Task: estimate the r²SCAN result for CdZn3Se4 (space group P-4m2).
Answer: lattice constant a 4.073 Å, lattice constant c 11.65 Å, density 5.367 g/cm³ and mean distance to the nearest neighbour 2.483 Å